Cu5Ge(01-12) slab in #155 by r²SCAN+rVV10 -> surface energy 1.72 J m⁻²
KTlC4N4 in #88 by r²SCAN+rVV10 -> mass density 2.94 g/cm³, E_hull (compound itself excluded from the hull) 516 meV/atom, E_coh per atom 4.99 eV per atom